Simulation summary

Q: What does DFT (PBEsol) give for Fe3Co4PtPd4 [Pmm2]?
A: The ρ_calc is 11.19 g/cm3, the average nearest-neighbour interatomic distance is 2.588 Å, the lattice parameter a is 3.715 Å, the b is 3.719 Å, the cell parameter along the c axis is 10.99 Å and the average distance from the Pd site to its 12 nearest neighbors is 2.621 Å.

Q: What does DFT (PBEsol) give for Sn3Sb4 [I-43d] (at p = 3 GPa)?
A: The ρ_calc is 7.724 g/cm3, the average nearest-neighbour interatomic distance is 2.996 Å and the smallest separation between any tin atom and another atom is 2.996 Å.

Q: What does DFT (PBEsol) give for In2NP [P-4m2]?
A: The ρ_calc is 5.694 g/cm3, the average nearest-neighbour interatomic distance is 2.294 Å, the lattice parameter a is 3.845 Å, the cell parameter along the c axis is 5.416 Å and the average distance from the P site to its 4 nearest neighbors is 2.488 Å.

Experiment gives WSi2 (I4/mmm) a density of 9870 kg/m³ (C11b) and a = 3.2, c = 7.81 Å (C11b).
Task: estimate the DFT (PBE) result for α-WSi2.
Answer: ρ_calc 9.714 g/cm3, average nearest-neighbour interatomic distance 2.613 Å, lattice parameter a 3.229 Å, cell parameter along the c axis 7.868 Å and smallest separation between any tungsten atom and another atom 2.629 Å

Task: estimate the DFT (PBE) result for KLaTi2O6 [Fm-3m].
Answer: ρ_calc 5.052 g/cm3 and average nearest-neighbour interatomic distance 2.129 Å

Task: estimate the DFT (PBE) result for SrCu2TiSe4 [Ama2].
Answer: ρ_calc 4.878 g/cm3, average nearest-neighbour interatomic distance 2.529 Å, lattice parameter a 10.92 Å, b 10.91 Å, cell parameter along the c axis 6.610 Å and average distance from the Ti site to its 4 nearest neighbors 2.422 Å

In the lab, Cu2ZnSiTe4 (I-42m) shows a density of 5.77 g/cm³ (stannite, 300 K, X-ray) and a = 5.98, c = 11.78 Å (tetragonal).
Task: estimate the r2SCAN meta-GGA result for stannite-type Cu2ZnSiTe4.
Answer: ρ_calc 5.707 g/cm3, average nearest-neighbour interatomic distance 2.570 Å, lattice parameter a 5.978 Å, cell parameter along the c axis 11.90 Å and average distance from the Zn site to its 4 nearest neighbors 2.673 Å

Task: estimate the DFT (PBE) result for MgCo2O3 [Imm2] (remark: not the ground state).
Answer: ρ_calc 4.424 g/cm3, average nearest-neighbour interatomic distance 1.966 Å, lattice parameter a 3.250 Å, b 9.711 Å, cell parameter along the c axis 4.523 Å and average distance from the Co site to its 4 nearest neighbors 1.975 Å

When unstrained GaAs (cubic, F-43m) is measured, the density is 5.32 g/cm³ (298 K).
Task: estimate the DFT (PBE) result for zinc-blende GaAs [F-43m] (+1.2% biaxial strain in the (110) plane).
Answer: ρ_calc 4.968 g/cm3, average nearest-neighbour interatomic distance 2.497 Å, minimum first-shell distance around As 2.497 Å, longest As–X distance (X = first-shell neighbor) 2.511 Å and relative change in the (110) interplanar spacing -0.555 %

Measurements on BiTeBr (P3m1) find a density of 6.65 g/cm³.
Task: estimate the r2SCAN+D3(BJ) result for BiTeBr [Pnma].
Answer: ρ_calc 6.841 g/cm3, average nearest-neighbour interatomic distance 3.005 Å, lattice parameter a 7.554 Å, b 4.217 Å, cell parameter along the c axis 12.69 Å and average distance from the Te site to its 3 nearest neighbors 3.001 Å

Q: What does DFT (PBE) give for GaAlNSb [Pmm2]?
A: The ρ_calc is 5.091 g/cm3, the average nearest-neighbour interatomic distance is 2.160 Å, the lattice parameter a is 3.293 Å, the b is 4.029 Å, the cell parameter along the c axis is 5.715 Å and the average distance from the Sb site to its 4 nearest neighbors is 2.723 Å.

Task: estimate the DFT (PBEsol) result for ordered AgSbSe1.75S0.25 [R3m].
Answer: ρ_calc 6.938 g/cm3, average nearest-neighbour interatomic distance 2.780 Å, lattice parameter a 8.103 Å, cell parameter along the c axis 18.98 Å and average distance from the Sb site to its 6 nearest neighbors 2.866 Å

When unstrained BaTiO3 (cubic, Pm-3m) is measured, the density is 6.017 g/cm³ (above 393 K).
Task: estimate the DFT (PBEsol) result for cubic BaTiO3 [Pm-3m] (-4.5% biaxial strain in the (110) plane).
Answer: ρ_calc 6.588 g/cm3, average nearest-neighbour interatomic distance 2.083 Å, minimum first-shell distance around Ti 1.896 Å, longest Ti–X distance (X = first-shell neighbor) 1.971 Å and relative change in the (110) interplanar spacing 2.870 %

Task: estimate the rev-vdW-DF2 result for ordered SnS0.5Se0.5Te [P3m1].
Answer: ρ_calc 5.932 g/cm3, average nearest-neighbour interatomic distance 2.807 Å, lattice parameter a 3.932 Å, cell parameter along the c axis 12.62 Å and average distance from the Sn site to its 6 nearest neighbors 2.843 Å

Task: estimate the DFT (PBE) result for In2ScAlN4 [P3m1].
Answer: ρ_calc 5.183 g/cm3, average nearest-neighbour interatomic distance 2.053 Å, lattice parameter a 3.460 Å, cell parameter along the c axis 11.05 Å and average distance from the Sc site to its 4 nearest neighbors 2.094 Å

In experiments on TiC (face centered cubic, Fm-3m), the density is 4.92 g/cm³.
Q: What does DFT (PBE) give for TiC [P6_3mc]?
A: The ρ_calc is 4.173 g/cm3, the average nearest-neighbour interatomic distance is 2.045 Å, the lattice parameter a is 3.562 Å, the cell parameter along the c axis is 8.673 Å and the average distance from the Ti site to its 4 nearest neighbors is 2.080 Å.

Experiment gives ZnGeO3 (R-3) a = 4.957, c = 13.86 Å (ilmenite type, high-pressure phase).
Task: estimate the r2SCAN meta-GGA result for ZnGeO3 ilmenite.
Answer: ρ_calc 6.233 g/cm3, average nearest-neighbour interatomic distance 1.899 Å, lattice parameter a 4.976 Å, cell parameter along the c axis 13.86 Å and smallest separation between any zinc atom and another atom 1.997 Å

Q: What does DFT (PBE) give for Pb2ZrFeO6 [Fm-3m]?
A: The ρ_calc is 8.600 g/cm3.

Experiment gives LiAg (Pm-3m) a density of 5.99 g/cm³ (CsCl type) and a = 3.168 Å (CsCl type).
Task: estimate the DFT (PBEsol) result for beta-LiAg [Pm-3m].
Answer: ρ_calc 6.397 g/cm3, average nearest-neighbour interatomic distance 2.685 Å, lattice parameter a 3.100 Å and average distance from the Ag site to its 8 nearest neighbors 2.685 Å

Q: What does DFT (PBE) give for Cu2Ta2P3Cl3 [Amm2]?
A: The ρ_calc is 6.291 g/cm3, the average nearest-neighbour interatomic distance is 2.406 Å, the lattice parameter a is 8.653 Å, the b is 3.236 Å, the cell parameter along the c axis is 12.97 Å and the average distance from the Cu site to its 4 nearest neighbors is 2.351 Å.

Task: estimate the r2SCAN meta-GGA result for Sr2HfTaO6 [I4/m].
Answer: ρ_calc 7.837 g/cm3, average nearest-neighbour interatomic distance 2.154 Å, lattice parameter a 5.713 Å, cell parameter along the c axis 8.189 Å and average distance from the Ta site to its 6 nearest neighbors 2.019 Å

Task: estimate the DFT (PBE) result for Sc5Al2N7 [R-3m].
Answer: ρ_calc 4.191 g/cm3, average nearest-neighbour interatomic distance 2.193 Å, lattice parameter a 3.114 Å, cell parameter along the c axis 53.34 Å and average distance from the Al site to its 6 nearest neighbors 2.132 Å

Experimentally, V3Ge (Pm-3n) has a = 4.769 Å (beta-W type (A15), X-ray diffraction).
Task: estimate the DFT (PBE) result for A15 V3Ge.
Answer: ρ_calc 6.920 g/cm3, average nearest-neighbour interatomic distance 2.453 Å, lattice parameter a 4.765 Å and average distance from the Ge site to its 12 nearest neighbors 2.664 Å

Experiment gives Hg (rhombohedral A10, R-3m) a density of 14.193 g/cm³ (234 K).
Task: estimate the DFT (PBE) result for Hg [P6/mmm].
Answer: ρ_calc 11.29 g/cm3, average nearest-neighbour interatomic distance 3.242 Å, cell parameter along the c axis 3.305 Å and average first-shell bond length around the Hg site 3.493 Å